Q: What does r²SCAN+rVV10 with HSE06 band edges give for N on Se's site in rock-salt PbSe in Fm-3m (in the growth that favours it most)?
A: The defect formation energy of the +1 charge state for EF at the valence band edge is 4.08 eV, the defect formation energy of the 0 charge state for EF at the valence band edge is 3.32 eV and the defect formation energy of the -1 charge state for EF at the valence band edge is 3.32 eV.